DFT results

* triclinic C14H10N4O4 (P-1, No. 2): rVV10 average electron effective mass 3.98 m0
* monoclinic C20H8S2 (P2_1/c, No. 14): r2SCAN+D3(BJ)-ATM (remark: doubtful: the result may have an error that comes from the set-up or the analysis) average electron effective mass 9.10 m0